First-principles data

We ran PBEsol on a (1 1 0) slab of tantalum in Im$\bar{3}$m (13.9 Å slab) and found that its vacuum work function is 4.8 eV. Experiment gives it a work function of 4.8 eV (single crystal, (110) face, linear temperature fit extrapolated to 0 K, thermionic emission).

When a neutral missing germanium atom (v$_{\mathrm{Ge}}$) (site 2 of 2) in ordered Ge$_{1.5}$Si$_{1.5}$N$_{4}$ in C2 (28-atom host supercell, chemical potentials taken from the elemental phases) is calculated with SevenNet-0 (machine-learned potential), the defect formation enthalpy ΔH$_{f}$ is 8.3 eV.

We ran Stillinger-Weber (force field) on ordered ZnTe$_{0.5}$Se$_{0.5}$ in Pmc2$_{1}$ and found that its K$_{0}$ is 74 GPa.

We ran r²SCAN on Ca3La3CdPb in R-3m and found that its volume is 33 A^3/atom.